{"compound": "TiAl7", "space_group": "Fm-3m", "method": "optB88-vdW", "density of states within about 0.2 eV of the Fermi level [states/eV per atom]": 0.678}
{"compound": "La2SnBr2", "space_group": "R-3m", "system": "+1% biaxial strain in the (0001) plane", "method": "HSE06+D3", "calculated smallest direct gap [eV]": 0.924, "energy relative to the unstrained cell [meV/atom]": 1.439, "mean in-plane stress, positive in tension [GPa]": 0.666}
{"compound": "Sr2Pd2Al", "space_group": "Fdd2", "system": "-1% biaxial strain in the (001) plane", "method": "PBEsol", "density of states within about 0.2 eV of the Fermi level [states/eV per atom]": 0.535, "energy relative to the unstrained cell [meV/atom]": 1.695, "mean in-plane stress, positive in tension [GPa]": -1.007}
{"compound": "La2Fe2CoPtB4", "space_group": "C222", "system": "uniaxial strain ε = -1.5% along [001]", "method": "PBEsol", "density of states within about 0.2 eV of the Fermi level [states/eV per atom]": 0.514, "energy relative to the unstrained cell [meV/atom]": 3.024, "uniaxial stress, positive in tension [GPa]": -4.662}